{"compound": "a-InGaZnO₄ (cooling rate 3 K/ps)", "system": "O atom (bonded to 2 In and 2 Ga at 1.92 to 2.25 Å), quenched structure 1, no defects", "method": "LAK on r²SCAN geometries", "remark": "such values missed their lab check; a learned potential made the glass", "¹⁷O quadrupolar coupling constant C_Q [MHz]": -1.53}